DFT results

PBE+D3 predicts that SnSiO₄ [Cmmm, no. 65] (+1.6% uniaxial deformation along [100], cell otherwise fixed) has a strain energy E_s of 3.992 meV atom⁻¹ and a stress along the uniaxial loading direction (positive for tension) of 7.473 GPa.
GFN1-xTB (tight binding) predicts that 2H-SiGe ((0001) in-plane biaxial strain of +2.4%) has a strain energy E_s of 12.79 meV atom⁻¹ and an average of the two in-plane principal stresses (tension taken as positive) of 3.515 GPa.
rev-vdW-DF2 predicts that SnGeSeTe [Pmn2₁, no. 31] ((010) in-plane biaxial strain of -3%) has a strain energy E_s of 14.13 meV atom⁻¹ and an average of the two in-plane principal stresses (tension taken as positive) of -2.793 GPa.
PET-OMAD-S (machine-learned potential) gives Mo₅HfCN₅ [P3m1, no. 156] ((112̄0) in-plane biaxial strain of -4.5%) a strain energy E_s of 83.24 meV atom⁻¹ and an average of the two in-plane principal stresses (tension taken as positive) of -30.16 GPa.